Calculated properties

Zr₃HfO₈ (#38) (under biaxial strain of -0.75% in the (001) plane) was studied in PBEsol, where its distance from oxygen to the furthest atom in its first coordination sphere equals 2.071 Å and its strain perpendicular to the (001) plane equals 0.323 %.

Within PBE, TiSi₂O₆ (#5) (under biaxial strain of -2% in the (001) plane) is found to have a distance from oxygen to the furthest atom in its first coordination sphere of 1.812 Å and a strain perpendicular to the (001) plane of 0.377 %.